Computed values

Task: estimate the r²SCAN result for monoclinic Fe3Rh2 (space group C2/m).
Answer: calculated energy band gap 0.0 eV